First-principles data

compound & system & functional & remark & result \\
\hline
aqueous [Fe(C2H3O2)(H2O)5]⁺ & octahedral, quintet, ligand bound by 1 carboxyl O; ligand, in any protonation state: acetate & ωB97M-V/SMD//B3LYP-D4 with no outer waters & - & HOMO level -8.648 eV; LUMO eigenvalue (state may have diffuse character) 0.435 eV; continuum solvation energy -385.2 kJ/mol; dipole moment μ about the centre of mass 16.20 D \\
water-solvated [Sn(H2PO4)(OH)3(H2O)2] complex & octahedral, singlet, ligand bound by 1 phosphoryl O, protonated at phosphoryl O ×2; ligand, in any protonation state: phosphate & ωB97M-V/SMD//B3LYP-D4 with no outer waters & - & HOMO level -10.887 eV; LUMO eigenvalue (state may have diffuse character) 0.116 eV; continuum solvation energy -288.1 kJ/mol; μ 26.44 D \\
aqueous [TeO2F4]²⁻ & octahedral, singlet & ωB97M-V/SMD//B3LYP-D4 with no outer waters & - & HOMO level -10.380 eV; LUMO eigenvalue (state may have diffuse character) -0.088 eV; continuum solvation energy -861.1 kJ/mol; dipole moment μ about the centre of mass 0.00 D \\
[Ag(NH3)3]⁺ in aqueous solution & distorted T-shaped, singlet & ωB97M-V/SMD//B3LYP-D4 with no outer waters & - & HOMO level -8.974 eV; LUMO eigenvalue (state may have diffuse character) 0.741 eV; continuum solvation energy -214.6 kJ/mol; dipole moment μ about the centre of mass 1.23 D \\
[In(HP2O7)(OH)(H2O)3]⁻(aq) & octahedral, singlet, ligand bound by 2 phosphoryl O, protonated at phosphoryl O; ligand, in any protonation state: pyrophosphate & ωB97M-V/SMD//B3LYP-D4 with no outer waters & - & HOMO level -9.961 eV; LUMO eigenvalue (state may have diffuse character) 0.280 eV; continuum solvation energy -447.8 kJ/mol; dipole moment μ about the centre of mass 24.33 D \\
C4H6NO4⁻ in water & singlet, protonated at amine N; ligand, in any protonation state: iminodiacetate & ωB97M-V/SMD//B3LYP-D4 with no outer waters & - & HOMO level -9.853 eV; LUMO eigenvalue (state may have diffuse character) 1.024 eV; continuum solvation energy -327.4 kJ/mol; dipole moment μ about the centre of mass 8.07 D \\
[CdF(H2O)5]⁺ in aqueous solution & octahedral, S = 0 & ωB97M-V/SMD//B3LYP-D4 with no outer waters & - & HOMO level -11.209 eV; LUMO eigenvalue (state may have diffuse character) 0.321 eV; continuum solvation energy -371.8 kJ/mol; dipole moment μ about the centre of mass 7.78 D \\
[La(SO4)(H2O)7]⁺ in aqueous solution & capped square antiprismatic, singlet, ligand bound by 2 sulfuryl O; ligand, in any protonation state: sulfate & ωB97M-V/SMD//B3LYP-D4 with no outer waters & - & HOMO level -10.013 eV; LUMO eigenvalue (state may have diffuse character) 0.305 eV; continuum solvation energy -621.4 kJ/mol; dipole moment μ about the centre of mass 28.06 D \\
[Ni(C2H6NO)(H2O)4]⁺ in aqueous solution & octahedral, triplet, ligand bound by 1 alcohol O and 1 amine N; ligand, in any protonation state: ethanolamine & ωB97M-V/SMD//B3LYP-D4 with no outer waters & - & HOMO level -8.804 eV; LUMO eigenvalue (state may have diffuse character) 0.544 eV; continuum solvation energy -336.6 kJ/mol; dipole moment μ about the centre of mass 9.42 D \\
aqueous [WO(HO2)(O2)2(H2O)]⁻ & distorted pentagonal bipyramidal, singlet, ligand bound by 5 O, protonated at O; ligand, in any protonation state: peroxide & ωB97M-V/SMD//B3LYP-D4 with no outer waters & a structure keeps a stray imaginary mode & HOMO level -9.607 eV; LUMO eigenvalue (state may have diffuse character) 0.929 eV; continuum solvation energy -301.9 kJ/mol; dipole moment μ about the centre of mass 7.79 D \\
aqueous [Cu(C2H6O7P2)(H2O)]⁻ & distorted T-shaped, singlet, ligand bound by 2 phosphoryl O, protonated at alcohol O and phosphoryl O ×2; ligand, in any protonation state: 1-hydroxyethane-1,1-diphosphonate & ωB97M-V/SMD//B3LYP-D4 with no outer waters & - & HOMO level -8.433 eV; LUMO eigenvalue (state may have diffuse character) 0.593 eV; continuum solvation energy -347.4 kJ/mol; dipole moment μ about the centre of mass 15.31 D \\
[Fe(C3H2O4)2(H2O)2]⁻(aq) & octahedral, sextet, ligand bound by 4 carboxyl O; ligand, in any protonation state: malonate & ωB97M-V/SMD//B3LYP-D4 with no outer waters & - & HOMO level -9.901 eV; LUMO eigenvalue (state may have diffuse character) -1.080 eV; continuum solvation energy -364.6 kJ/mol; dipole moment μ about the centre of mass 14.38 D \\
dication [Fe(C2H3N3)(H2O)5]²⁺ in water & octahedral, quintet, ligand bound by 1 ring N, protonated at ring N; ligand, in any protonation state: 1,2,4-triazole & ωB97M-V/SMD//B3LYP-D4 with no outer waters & - & HOMO level -8.906 eV; LUMO eigenvalue (state may have diffuse character) 0.379 eV; continuum solvation energy -863.2 kJ/mol; dipole moment μ about the centre of mass 10.63 D \\
[La(C6H4O2)(H2O)7]⁺ in aqueous solution & capped square antiprismatic, singlet, ligand bound by 2 phenolic O; ligand, in any protonation state: catecholate & ωB97M-V/SMD//B3LYP-D4 with no outer waters & - & HOMO level -7.229 eV; LUMO eigenvalue (state may have diffuse character) 0.361 eV; continuum solvation energy -443.8 kJ/mol; dipole moment μ about the centre of mass 19.81 D \\
Cu(P2O7)(H2O)4²⁻ (aq) & octahedral, doublet, ligand bound by 2 phosphoryl O; ligand, in any protonation state: pyrophosphate & ωB97M-V/SMD//B3LYP-D4 with no outer waters & - & HOMO level -9.406 eV; LUMO eigenvalue (state may have diffuse character) -0.157 eV; continuum solvation energy -1017.2 kJ/mol; dipole moment μ about the centre of mass 27.59 D \\
water-solvated [NiCl(OH)(H2O)4] complex & octahedral structure, 2S + 1 = 3 & ωB97M-V/SMD//B3LYP-D4 with no outer waters & - & HOMO level -9.236 eV; LUMO eigenvalue (state may have diffuse character) 0.573 eV; continuum solvation energy -154.2 kJ/mol; μ 2.51 D \\